Simulation summary

Task: estimate the r2SCAN result for AgBaO₂ in C2/m (in the unit cell of SrAgO₂).
Answer: calculated band gap 0.76 eV

Task: estimate the WC result for WC-type CTa (under +2.25% shear between [112̄0] and [11̄00]).
Answer: density of states within about 0.2 eV of the Fermi level 0.829 states/eV per atom and mean Fermi velocity 3.671 10⁵ m/s